Computed values

LAK on r2SCAN geometries predicts that an O atom (neighbours Zn at 1.98 Å (which has 4 O), Zn at 1.99 Å (4 O), In at 2.08 Å (5 O), In at 2.38 Å (4 O); 3.69 Å from the defect) at an O vacancy holding one H (charge -1; as H on metal; the missing O was bonded to 3 In and 1 Zn; nearest metals In at 1.7 Å, Zn at 2.0 Å, In at 2.5 Å, In at 2.7 Å and In at 2.8 Å) in reduced-density amorphous InGaZnO₄ (ρ = 5.53 g cm⁻³) (remark: such values missed their lab check; a learned potential made the glass; it may ionize in a larger cell; metals trap two of the electrons, and in HSE06 such forms are almost never as stable as charge +1) has an electric quadrupole coupling constant C_Q of the O-17 nucleus of 2.57 MHz and a quadrupolar asymmetry of 0.25.